Simulation summary

Within HSE06, interstitial H near the interface of amorphous Al2O3 on ZnO(11-20) (in ZnO, 0.8 Å from interface 1, +1 charge state attached to 1 O, -1 charge state attached to 2 Zn) (remark: one site in one model; one charge is only metastable; not converged with the cell's size; its depth differs with its charge; this method missed its lab check; includes rebonding) is found to have a Franck–Condon (vertical) charge transition level, 0 → +1, above the ZnO valence band edge of 0.90 eV, a reorganisation energy released in charge state +1 after vertical charge transition from 0 of 4.23 eV and a mass-weighted atomic displacement on charge capture or emission, ΔQ (+1/0) of 14.9 amu^½ Å.